- AlCMoNb [P63mc, hexagonal], neutral Al on the Nb site (AlNb), 32-atom supercell, elemental reference states: r²SCAN+SOC (remark: doubtful: it includes the strain energy of another functional's geometry) E_form 1.54 eV
- Al3GaIn2Sb6 [Pmm2, orthorhombic], neutral In vacancy (VIn), 48-atom supercell, elemental reference states: WC (remark: doubtful: it includes the strain energy of another functional's geometry) E_form 2.02 eV
- AgCd2GaO4(100) slab [I-42m, tetragonal], film 5.1 angstroms in thickness: LDA calculated bandgap energy 0.80 eV
- Cl6Li2Os [R-3, rhombohedral]: LDA (remark: doubtful: it includes the strain energy of another functional's geometry) enthalpy of formation -1.23 eV atom⁻¹
- cadmium(II) chloride [Fdd2, orthorhombic]: HSE06 (remark: doubtful: it relaxed to a cell whose proportions differ from the given one's by over 8%) hole conductivity effective mass (directional harmonic mean) 1.705 m0
- CaO4Y [Cm, monoclinic]: MACE-MPA-0 (machine-learned potential) bulk modulus K 94 GPa
- Ba2LaTaO6 [R-3], Te substituting for Ta, 1 in 4: MS-PBEl (remark: doubtful: it includes the strain energy of another functional's geometry) energy of substitution 6.95 eV
- inverse Heusler CoGeMn2(110) slab, film 4.0 angstroms in thickness: r2SCAN (remark: doubtful: the run may have ended in a false, metastable or unconverged electronic or spin state) spin polarisation of the electronic states near the Fermi level -22.03 %
- Mg8Pd2Sn3(100) slab [Cmmm, orthorhombic], film 4.3 angstroms in thickness: optB86b-vdW D(E) averaged from about 0.2 eV below to about 0.2 eV above EF 0.337 states/eV per atom
- ordered SrMg0.25Zn0.75 [Pmm2, orthorhombic], Y replacing Sr (YSr) (next to 2 Mg and 5 Zn), 1 of 16 replaced: WC D(E) averaged from about 0.4 eV below to about 0.4 eV above EF 0.847 states/eV per atom
- Zr3Ni4Si2 [P-62m], (10-10) surface, 5.4 Å film: PET-OMat-S (machine-learned potential) specific surface energy 2.07 J/m2
- Co2Ga2Sr(100) slab [P4/nmm, tetragonal], film 10.4 angstroms in thickness: optB88-vdW calculated bandgap energy 0.00 eV
- Fe5Si3 [P63/mcm], Ru substituting for Fe (8-fold site), 1 in 20: PBEsol D(E) averaged from about 0.4 eV below to about 0.4 eV above EF 0.906 states/eV per atom, spin polarisation of the electronic states near the Fermi level -33.07 %, total magnetization of the cell 28.23 Bohr magnetons, maximum site-projected spin moment 1.747 Bohr magnetons
- eta-Cu3OTi3, Cl replacing O (ClO), 1 of 4 replaced: r2SCAN (remark: doubtful: two programs disagree under PBEsol) energy of substitution 5.10 eV
- Ag4Pd5 [I4/mmm, tetragonal]: HSE06 calculated bandgap energy 0.00 eV
- AgAl4Ca2Ga3 [P-4m2, tetragonal], neutral Al self-interstitial (Al_i), 30-atom supercell: HISS D(E) averaged from about 0.4 eV below to about 0.4 eV above EF 0.188 states/eV per atom
- NbSe3TeW [P3m1, trigonal], Sb replacing Te (SbTe) (site 2 of 2), 1 of 6 replaced: HSE12 D(E) averaged from about 0.4 eV below to about 0.4 eV above EF 0.441 states/eV per atom
- ScZrSi [P4/nmm], (100) surface, 12.0 Å film: SOGGA D(E) averaged from about 0.2 eV below to about 0.2 eV above EF 1.007 states/eV per atom
- BeTe3Zn2 [Imm2, orthorhombic]: HSE12 calculated bandgap energy 3.04 eV
- Pd2Se3 [Cmcm, orthorhombic], ultrathin sheet, 1 monolayer: HSE06+D3 ionisation energy 5.51 eV
- Au2Pb4Sr3 [C2/m, monoclinic]: HSE06 enthalpy of formation -0.54 eV atom⁻¹
- WP2 [Cmc21], Pb substituting for W, 1 in 12: r2SCAN D(E) averaged from about 0.4 eV below to about 0.4 eV above EF 0.256 states/eV per atom
- Fe5PdPt4(110) slab [P2/m, monoclinic], film 6.9 angstroms in thickness: PBEsol net magnetization 1.73 μB per atom
- NbTi(110) slab [Pm-3m, cubic], film 9.1 angstroms in thickness: PBEsol D(E) averaged from about 0.2 eV below to about 0.2 eV above EF 1.632 states/eV per atom